Calculated properties

180° ferroelectric domain wall lying in the (21$\bar{3}$0) plane of wurtzite GaN, kinked IDB*, kink spacing 2½ cells, migrating by kink motion, +4% biaxial strain perpendicular to the polar axis; r2SCAN+rVV10 (remark: this method missed its lab check); domain-wall expansion (wall-normal) 6 pm
180° ferroelectric domain wall lying in the (11$\bar{2}$0) plane of wurtzite AlN, {11-20} inversion domain boundary, biaxially strained by +1% in the plane normal to [0001]; r2SCAN+rVV10 (remark: this method missed its lab check); domain-wall expansion (wall-normal) 4 pm